Calculated properties

Within PBEsol, 1T-Li2MnO2(0001) (film thickness 5.2 Å) is found to have an ionization energy of 1.75 eV. Within r2SCAN, a (100)-oriented surface of titanium chromium oxide TiCrO4 (space group No. 31) (film thickness 5.8 Å) is found to have an ionization energy of 6.11 eV. Within HSE06@PBE, a 2D form of WSTe (remark: doubtful) is found to have an ionization energy of 5.91 eV. ordered LiGaSe1.5S0.5(010) (space group No. 8) (film thickness 9.8 Å) was studied in PBE+D3, where its ionization energy equals 5.46 eV. Within PW91, the (100) surface of alpha-CdSO4 (space group Pmn21) (13.2 Å film) is found to have an ionization energy of 7.70 eV. The (100) surface of KCdSb (space group P4/nmm) (11.9 Å film) was studied in PBEsol, where its ionization energy equals 3.34 eV. ordered AlP0.5As0.5(11-20) (space group No. 156) (film thickness 5.9 Å) was studied in HSE06@PBE, where its ionization energy equals 6.01 eV. Within LDA, the (110) surface of InN (space group F-43m) (5.3 Å film) is found to have an ionization energy of 5.38 eV. monoclinic zirconia(010) (film thickness 7.8 Å) was studied in LDA, where its ionization energy equals 3.90 eV. Within PBE, Pb3S2Se(100) (space group No. 44) (film thickness 4.3 Å) is found to have an ionization energy of 4.95 eV. A sheet of BN (space group P-6m2) (3 layers) was studied in rev-vdW-DF2, where its ionization energy equals 5.95 eV. A 2D form of ZnAl2P2I2 (space group No. 42) (1L) was studied in HSE06 (remark: doubtful: the k-points may have missed a band edge, or a crossing of bands), where its ionization energy equals 5.51 eV. ordered Cd0.5Hg0.5Se0.5Te0.5(11-20) (space group No. 156) (film thickness 8.9 Å) was studied in PBEsol, where its ionization energy equals 5.42 eV. Within PBE+D3(BJ), a 2D form of SnPtS2SeTe (space group No. 6) (1L) (remark: doubtful) is found to have an ionization energy of 4.49 eV. A 2D form of Ge2Sc2Se5 (space group No. 164) (2 monolayers) was studied in HSE06, where its ionization energy equals 5.99 eV. A sheet of WMoTe4 (space group Cm) (2 layers) was studied in LDA (remark: doubtful), where its ionization energy equals 5.11 eV. Within PBE+D3, orthorhombic KO4Cl(001) (film thickness 3.7 Å) is found to have an ionization energy of 7.22 eV. Within r2SCAN, a neutral vacant nitrogen site in a sheet of aluminum nitride (32-atom simulation cell) is found to have an ionization energy of 2.77 eV. Within PBE, SnGeSi4(100) (space group No. 44) (6.0 Å layer with hydrogen surface passivation) is found to have an ionization energy of 4.59 eV. A 2D form of tin carbide was studied in PBE+SOC, where its ionization energy equals 4.50 eV. double perovskite strontium nickel tungstate(100) (space group No. 87) (film thickness 5.6 Å) was studied in PBE (remark: not the ground state), where its ionization energy equals 4.18 eV. delafossite copper gallium oxide(11-20) (film thickness 5.9 Å) was studied in PBEsol, where its ionization energy equals 4.89 eV. The (110) surface of zinc-blende BP (space group F-43m) (16.1 Å film) was studied in rSCAN, where its ionization energy equals 5.75 eV. Within PBEsol, In2AlP2Sb(11-20) (space group No. 164) (film thickness 3.8 Å) is found to have an ionization energy of 4.64 eV. Within LDA, ordered ZnS0.5Se0.5(11-20) (space group No. 160) (film thickness 4.0 Å) is found to have an ionization energy of 6.06 eV. Within SCAN, a 2D form of Ga6Se3Te2S (remark: doubtful) is found to have an ionization energy of 6.04 eV. A 2D form of cadmium chloride (space group No. 115) (2 monolayers) was studied in PBEsol+D3(BJ), where its ionization energy equals 7.57 eV. ordered Ga0.5Al0.5P0.5Sb0.5(11-20) (space group No. 160) (film thickness 8.3 Å) was studied in rSCAN, where its ionization energy equals 5.32 eV. Within PBE+D3(BJ), a 2D form of Sn3S4Se2 (space group No. 12) (2 monolayers) is found to have an ionization energy of 6.10 eV. Within PBE+D3(BJ), ordered Sn0.5Ge0.5O2(100) (space group No. 113) (film thickness 6.9 Å) is found to have an ionization energy of 7.80 eV. B1 lutetium nitride(001) (film thickness 7.0 Å) was studied in PBE, where its ionization energy equals 3.21 eV. Within HSE03, a 2D form of ScGeBiTe4 (remark: doubtful) is found to have an ionization energy of 6.03 eV.